Simulation summary

Hf2Zr2P4ICl3, 2D form | MACE-MPA-0+D3(BJ) (machine-learned potential) | enthalpy of mixing from the two-dimensional end members HfZrP2Cl2 and HfZrP2I2 of the same structure type: 7.660 meV per atom